At the SCAN+rVV10 level, CsBr (caesium bromide) (No. 160) shows an energy per atom referenced to the CsCl-type structure of 51.18 meV atom⁻¹.